transition-state theory on r2SCAN+rVV10 run on non-crystalline RuO2 skin on Ru(0001) carrying 3.8 OH groups per nm² (native oxide of ruthenium, modelled), reaction Ru(chd)(CO)3 → Ru(CO)3* + chd* (Ru(chd)(CO)3 = tricarbonyl(1,3-cyclohexadiene)ruthenium), lateral cell area 1.57 nm², under 10 Pa of gas (remark: this method missed its lab check on sticking probabilities; a lower, reacted state exists; one patch of a glass that a learned potential made; the saddle may be that of another motion; with estimated vibrations) finished: log10(ν / s⁻¹) of the reaction out of the adsorbed state at 250 °C = 11.7, log10(k/s⁻¹) from the adsorbed state at 250 °C = -2.7
optB88-vdW//r2SCAN+rVV10 run on clean ruthenium (0001) surface, reaction [C6H15O3Si]* + HfCp2Me2 → Me* + [C6H15O3Si]Hf(C5H5)2Me* (HfCp2Me2 = bis(cyclopentadienyl)dimethylhafnium) at a full inhibitor layer of trimethoxy(propyl)silane (bound by Si(nPr)(OMe)3 → SiC6H15O3* + ½ H2; 1.9 per nm²), less one molecule per cell,, simulation cell cross-section 1.57 nm² (remark: not checked against measurements; from a constrained structure, not a true saddle) finished: E_TS − E(separated reactants) = 0.01 eV, activation energy from the adsorbed state = 1.39 eV
HSE06-D3(BJ)//r2SCAN+rVV10 run on amorphous HfO2 with 6.7 OH per 100 Å² of surface, (cyclopentadienyl)tris(dimethylamido)hafnium adsorbed on a full inhibitor layer of 1,2,4-triazole (bound by triazole + OH* → C2H2N3* + H2O; 4.2 per nm²), simulation cell cross-section 1.19 nm² (remark: not checked against measurements; one patch of a glass that a learned potential made) finished: ΔE_ads for the molecularly adsorbed state (negative = stable) = -0.96 eV
r2SCAN+rVV10 run on amorphous SiO2 with 4.1 OH per 100 Å² of surface, dicarbonyl(methylcyclopentadienyl)(nitrosyl)molybdenum adsorbed on a full inhibitor layer of (dimethylamino)trimethylsilane (bound by SiMe3(NMe2) + H* → SiC3H9* + C2H7N; 2.8 per nm²), simulation cell cross-section 1.45 nm² (remark: one patch of a glass that a learned potential made; the slab has a lower form) finished: closest-contact distance r_min from adsorbate H to inhibitor H = 2.17 Å, height of the precursor Mo atom above the topmost heavy atom of the undisturbed layer = 2.1 Å, net QTAIM (Bader) charge of the adsorbed species = -0.01 e
r2SCAN+rVV10 run on clean tungsten (110) surface, reaction [C6H6N]* + WF6 → F* + [C6H6N]WF5* at a full inhibitor layer of aniline (bound by aniline → C6H6N* + ½ H2; 2.7 per nm²), simulation cell cross-section 1.48 nm² (remark: not checked against measurements) finished: reaction energy from the separated reactants to the adsorbed products = -1.00 eV
rev-vdW-DF2//r2SCAN+rVV10 run on amorphous MoO3, OH coverage 4.1 nm⁻² (native MoOx model), bis(ethylcyclopentadienyl)ruthenium adsorbed on a full inhibitor layer of ethanol (bound by EtOH + OH* → C2H5O* + H2O; 3.4 per nm²), less one molecule per cell,, simulation cell cross-section 1.46 nm² (remark: not checked against measurements; one patch of a glass that a learned potential made; the adsorbed precursor is ionized, so this holds only at about one per cell) finished: ΔE_ads for the molecularly adsorbed state (negative = stable) = -0.76 eV
transition-state theory on rev-vdW-DF2//r2SCAN+rVV10 run on clean copper (111) surface, reaction Ru(EtCp)2 → C14H17Ru* + H* (by C-H scission; Ru(EtCp)2 = bis(ethylcyclopentadienyl)ruthenium) at a full inhibitor layer of 1,3-diisopropylimidazol-2-ylidene (bound by IiPr → IiPr*; 1.3 per nm²), lateral cell area 1.48 nm², under 10 Pa of gas (remark: not checked against measurements; with estimated vibrations) finished: activation energy for reaction out of the adsorbed state from the Arrhenius equation at 250 °C = 2.16 eV, log10(k/s⁻¹) from the adsorbed state at 250 °C = -7.0, log10(k_rev/s⁻¹) at 250 °C = 7.3, lg of the reactive collision probability at the surface at 250 °C = -19.8
transition-state theory on r2SCAN+rVV10 run on bare CoSi2(111), ending in a Si-Co-Si trilayer, reaction Hf(NMe2)4 → C8H23HfN4* + H* (by C-H scission; Hf(NMe2)4 = tetrakis(dimethylamido)hafnium) at a full inhibitor layer of aniline (bound by aniline → C6H6N* + H*; 3.6 per nm²), 1.10 nm² cell, gas at 10 Pa (remark: not checked against measurements; from a constrained structure, not a true saddle; with estimated vibrations) finished: log10(ν / s⁻¹) of the reaction out of the adsorbed state at 250 °C = 6.5, log10(k/s⁻¹) from the adsorbed state at 250 °C = -29.5